Simulation summary

According to GGA-PBE, LuYIr6B3C in P-6m2 (remark: doubtful: the cell and its end members may not have kept one structure) has an energy of mixing from LuYIr6B4 and LuYIr6C4 in the P6/mmm structure of -6.035 meV/atom.
According to GGA-PBE, LuYIr6BC3 in P-6m2 (remark: doubtful: the cell and its end members may not have kept one structure) has an energy of mixing from LuYIr6B4 and LuYIr6C4 in the P6/mmm structure of -3.478 meV/atom.